Simulation summary

rev-vdW-DF2 gives gaseous Ga2(C6H14NO)2(Me)4 (C6H14NO has SMILES CC(C)N([O-])C(C)C) (from the crystal with space group P-1, 1 formula unit per primitive cell, hypothetical packing copied from the Al analogue) a permanent dipole moment of 0.63 D, a lowest harmonic vibrational frequency of 19 cm-1, a Ga-O bond length (avg.) of 2.005 Å and a Ga-C bond length (avg.) of 1.973 Å.